[optPBE-vdW] WMo2S3Te3 (Cm), sheet, 1 layer (remark: doubtful): ionization potential = 6.0 eV
[r2SCAN] HfTi2VN4 (P4mm), Sn substituting for Ti (site 1 of 2), 1 in 8: average distance from the dopant site to its 6 nearest neighbors = 2.167 Å
[PBEsol] tetragonal Co₂PtPdSi₂ (P4mm, no. 99), neutral Pd on the Si site (next to 4 Co, 4 Pd and 1 Pt), 24-atom supercell, referenced to the pure elements: ΔE_f = 3.4 eV
[HSE06] tetragonal Y₄Al₂O (1 0 0) surface (I4/mmm, no. 139), slab thickness = 9.1 Å (remark: doubtful: it includes the strain energy of another functional's geometry): surface energy γ = 1.2 J/m2
[r2SCAN] Ge2Sb2SeTe4 (Cm), (010) surface, 5.9 Å film: electron affinity (EA) = 3.8 eV
[vdW-DF2] tetragonal In₅NAs₄ (I-4, no. 82), Pb substituting for In (next to 4 As), 1 of 20 replaced (remark: doubtful): energy of substitution = 0.7 eV
[r2SCAN] trigonal Rh₂Au₃Zn₄ (11-20) surface (P-3m1, no. 164), slab thickness = 8.6 Å: density of states N(E) averaged over approximately E_F ± 0.2 eV = 0.333 states/eV per atom
[LDA] tetragonal ZnGa₃Al₁₂ (P4/mmm, no. 123), neutral Al vacancy (site 2 of 5), 32-site supercell: density of states N(E) averaged over approximately E_F ± 0.4 eV = 0.400 states/eV per atom
[HSE06] monoclinic ScTi₅N₆ (C2/m, no. 12), neutral N vacancy (site 2 of 2), 36-atom supercell, referenced to the pure elements (remark: doubtful: it includes the strain energy of another functional's geometry): ΔE_f = 2.8 eV
[SOGGA11] rhombohedral Sc₄Ru₂NiGa (R-3m, no. 166), Y substituting for Sc (next to 3 Ga, 1 Ni, 4 Ru and 6 Sc), 1 of 16 replaced (remark: doubtful: it includes the strain energy of another functional's geometry): energy of substitution = 0.5 eV
[r2SCAN] tetragonal Pt₅CuP (P4/mmm, no. 123), neutral N interstitial, 28-site supercell: density of states N(E) averaged over approximately E_F ± 0.4 eV = 0.558 states/eV per atom
[PBEsol+DMFT] tetragonal Fe₅Ir (P4/mmm, no. 123): largest persistent d-electron local moment in the paramagnet = 2.278 μ_B, maximum instantaneous local moment of a d shell = 2.611 μ_B